FRuSiY in P4/nmm
functional: DFT (PBE)
cell volume per atom: 16.2 Å³ per atom